First-principles data

Ti3Ni20B6 (Fm-3m), (100) surface, no spin
functional: r2SCAN meta-GGA
surface energy: 2.8 J/m2

sodium silver phosphide (Na2AgP) (Cmcm), (001) surface plane
functional: r2SCAN+rVV10
surface energy: 0.7 J/m2

Fe-Co compound Fe6Co (R-3m), (11-23) surface plane
functional: r2SCAN meta-GGA
surface energy: 2.7 J/m2

Ca-Mg-Al compound CaMgAl (Imma), (101) surface plane
functional: r2SCAN meta-GGA
surface energy: 0.9 J/m2

V-W-Mo compound V3W4Mo4 (C2/m), (331) surface plane
functional: r2SCAN meta-GGA
surface energy: 3.5 J/m2

Hg4TeSe3 (Pmn21), (110) surface
functional: r2SCAN+rVV10
surface energy: 0.2 J/m2

Cr-Ir compound Cr2Ir (Fd-3m), (110) surface plane, treated as non-magnetic
functional: r2SCAN meta-GGA
surface energy: 3.3 J/m2

Mg-Ru-Ga compound MgRu5Ga6 (Immm), (123) surface plane
functional: r2SCAN meta-GGA
surface energy: 1.6 J/m2

Ag8CoSn3Te4S8(100) slab (Fmm2)
functional: r2SCAN meta-GGA
surface energy: 0.3 J/m2

HgO2 (Pbca), (111) surface
functional: r2SCAN meta-GGA
remark: may be polar
surface energy: 0.5 J/m2

Gd8Al7SiO24 (P-1), (010) surface
functional: r2SCAN meta-GGA
surface energy: 1.5 J/m2

Nb-Cu compound Nb5Cu (Cmmm), (010) surface plane
functional: r2SCAN meta-GGA
surface energy: 2.1 J/m2